Simulation summary

Ta8Zn, (110) film, about 14 Å thick, with Zr for the outermost Ta; HISS; electronic DOS in a window of about ±0.2 eV centered on the Fermi energy 0.897 states/eV per atom
TaV2Mn3 (P4/mmm), (110) surface, 8.2 Å film; DFT (r2SCAN) (remark: doubtful); electronic DOS in a window of about ±0.2 eV centered on the Fermi energy 0.645 states/eV per atom; near-EF spin polarization -22.18 %; largest atomic spin magnetic moment 3.252 μ_B
(1 0 0)-oriented MgMo₂Si₂ surface (P4/mbm, #127), thickness t = 9.9 Å; rev-vdW-DF2; electronic DOS in a window of about ±0.2 eV centered on the Fermi energy 0.754 states/eV per atom
NbW₂Mo₂S₁₀ (Cm, #8), 2D sheet, thickness of 2 layers; r2SCAN+D3(BJ); electronic DOS in a window of about ±0.2 eV centered on the Fermi energy 0.238 states/eV per atom
(0 1 0)-oriented tungsten diarsenide surface (Cmc2₁, #36), thickness t = 11.7 Å; hybrid DFT (HSE06); electronic DOS in a window of about ±0.2 eV centered on the Fermi energy 0.235 states/eV per atom
(0 1 0)-oriented MgAu₃Zn₄ surface (C2/m, #12), thickness t = 3.6 Å; hybrid DFT (HSE06) (remark: doubtful); electronic DOS in a window of about ±0.2 eV centered on the Fermi energy 0.285 states/eV per atom
Y₂Hf₂Ir₃ (R3̄m, #166); DFT-LDA; electronic DOS in a window of about ±0.2 eV centered on the Fermi energy 0.410 states/eV per atom
(1 1 0)-oriented MnFe₂PtNi₂ surface (P4mm, #99), thickness t = 3.7 Å; N12 (remark: not the ground state); electronic DOS in a window of about ±0.2 eV centered on the Fermi energy 1.019 states/eV per atom; largest atomic spin magnetic moment 3.732 μ_B
(1 0 0)-oriented SrAg₂GaGe surface (I4mm, #107), thickness t = 6.7 Å; hybrid DFT (HSE06); electronic DOS in a window of about ±0.2 eV centered on the Fermi energy 0.426 states/eV per atom
(1 0 0)-oriented ZrPt₂Si₂ surface (P4/nmm, #129), thickness t = 3.9 Å; hybrid DFT (HSE06) (remark: doubtful); electronic DOS in a window of about ±0.2 eV centered on the Fermi energy 0.519 states/eV per atom
Y2InN (Cmcm); DFT (PBEsol); electronic DOS in a window of about ±0.2 eV centered on the Fermi energy 0.653 states/eV per atom; Voigt–Reuss–Hill shear modulus 61.59 GPa; isotropic Young's modulus in the Voigt–Reuss–Hill (VRH) scheme 151.2 GPa; VRH Poisson's ratio 0.228; polycrystalline longitudinal elastic wave velocity vl 5.213 km/s; transverse elastic wave velocity in the polycrystal 3.096 km/s
Mo₂CoNiSi₂ (R3m, #160); DFT-LDA; electronic DOS in a window of about ±0.2 eV centered on the Fermi energy 1.009 states/eV per atom
(0 1 0)-oriented CrPdAs surface (Pnma, #62), thickness t = 3.8 Å; r2SCAN+rVV10; electronic DOS in a window of about ±0.2 eV centered on the Fermi energy 0.540 states/eV per atom; near-EF spin polarization 21.85 %; largest atomic spin magnetic moment 3.666 μ_B
Mg₆La₂Ge₃, (101̄0)-oriented slab, about 7 Å thick, orientation given in the ordered crystal's axes, with lead in place of the outermost germanium; DFT (PBEsol); electronic DOS in a window of about ±0.2 eV centered on the Fermi energy 0.604 states/eV per atom
Nb₈Mo (I4/mmm, #139); BEEF-vdW; electronic DOS in a window of about ±0.2 eV centered on the Fermi energy 1.372 states/eV per atom
(1 1 0)-oriented Hf₅CuZn₄ surface (P4/mmm, #123), thickness t = 9.2 Å; DFT (PBEsol); electronic DOS in a window of about ±0.2 eV centered on the Fermi energy 1.034 states/eV per atom
La₂RuSi (R3m, #160); DFT-LDA; electronic DOS in a window of about ±0.2 eV centered on the Fermi energy 1.020 states/eV per atom; Fermi-surface average of vF 2.174 10⁵ m/s
(0001)-oriented Sc₆Sn₂O surface (P3̄m1, #164), thickness t = 20.4 Å; DFT (r2SCAN); electronic DOS in a window of about ±0.2 eV centered on the Fermi energy 1.181 states/eV per atom
Nb₄Ni (Fmmm, #69); DFT (r2SCAN); electronic DOS in a window of about ±0.2 eV centered on the Fermi energy 1.001 states/eV per atom
RhNiAl2 (Fm-3m), (110) surface, 4.1 Å film; DFT (r2SCAN); electronic DOS in a window of about ±0.2 eV centered on the Fermi energy 0.558 states/eV per atom
(112̄0)-oriented YScPd₂Ga₂ surface (P3̄m1, #164), thickness t = 4.4 Å; vdW-DF3-opt1; electronic DOS in a window of about ±0.2 eV centered on the Fermi energy 0.756 states/eV per atom
ordered Mg₂.₅Zn₀.₅Ga₂ (P4/mmm, #123); DFT (PBEsol); electronic DOS in a window of about ±0.2 eV centered on the Fermi energy 0.348 states/eV per atom
(0001)-oriented Rh₂In₃ surface (P3̄m1, #164), thickness t = 21.9 Å; WC; electronic DOS in a window of about ±0.2 eV centered on the Fermi energy 0.548 states/eV per atom
(1 0 0)-oriented SrIrGe₃ surface (I4mm, #107), thickness t = 8.9 Å; hybrid DFT (HSE06); electronic DOS in a window of about ±0.2 eV centered on the Fermi energy 0.375 states/eV per atom
(0 0 1)-oriented HfTa₅W₆ surface (Immm, #71), thickness t = 20.5 Å; r2SCAN+SOC; electronic DOS in a window of about ±0.2 eV centered on the Fermi energy 0.927 states/eV per atom
(0001)-oriented ZrCu₃ surface (P6₃/mmc, #194), thickness t = 10.4 Å; DFT (r2SCAN); electronic DOS in a window of about ±0.2 eV centered on the Fermi energy 0.727 states/eV per atom
AuInBi (R3̄m, #166); hybrid DFT (HSE06); electronic DOS in a window of about ±0.2 eV centered on the Fermi energy 0.317 states/eV per atom
(1 0 0)-oriented LaRu₂GeP surface (I4mm, #107), thickness t = 6.2 Å; r2SCAN+SOC; electronic DOS in a window of about ±0.2 eV centered on the Fermi energy 0.735 states/eV per atom
(1 1 0)-oriented TiCrMnAl surface (F4̄3m, #216), thickness t = 4.2 Å; rMS-RPBEl (remark: doubtful); electronic DOS in a window of about ±0.2 eV centered on the Fermi energy 0.696 states/eV per atom; near-EF spin polarization -17.71 %; largest atomic spin magnetic moment 3.298 μ_B
(0 1 0)-oriented PbCdSnTe₃ surface (Imm2, #44), thickness t = 12.6 Å; DFT-LDA; electronic DOS in a window of about ±0.2 eV centered on the Fermi energy 0.072 states/eV per atom
TiMn2Sb (Fm-3m), (110) surface, 8.5 Å film; BEEF-vdW (remark: doubtful); electronic DOS in a window of about ±0.2 eV centered on the Fermi energy 0.766 states/eV per atom; near-EF spin polarization -39.38 %; largest atomic spin magnetic moment 2.301 μ_B
(112̄0)-oriented Ta₂AlC MAX phase surface (P6₃/mmc, #194), thickness t = 6.1 Å; DFT (r2SCAN) (remark: doubtful); electronic DOS in a window of about ±0.2 eV centered on the Fermi energy 0.461 states/eV per atom